Crystal, System, Functional, WBI of the Al–O bond to the leaving group, Charge of the central Al in Knizia's intrinsic atomic orbital scheme [e], IAO partial charge of the leaving oxygen atom [e], Wiberg bond index (WBI) for the incipient Al–O bond
the first transition state in the aqueous cleavage of the Al-O bond of AlCl2(H2O)-OAl(OH)2(H2O) (a cluster model of Al2O3) by H2O2 (keeping its O-O bond), "3 further explicit waters, etchant at 1 mol/L, a path on which the metal first binds the new group; at this point: Al-O forms and H transfer", ωB97M-V/SMD//B3LYP-D4, 0.47, 1.22, -0.88, 0.13